Simulation summary

1. monoclinic HfO2 (space group P21/c), In on Hf's site next to N on O's site: HSE06 spin magnetic moment in the +4 charge state 0 μ_B, spin magnetic moment in the +3 charge state 1 μ_B, spin magnetic moment in the +1 charge state 1 μ_B, spin magnetic moment in the -2 charge state 0 μ_B